Computed values

tetragonal Au2NbV in P4/mmm, tetragonal, (110) biaxial strain, ε = -1.5% by r2SCAN (remark: without LO-TO splitting) → top optical phonon 205 cm⁻¹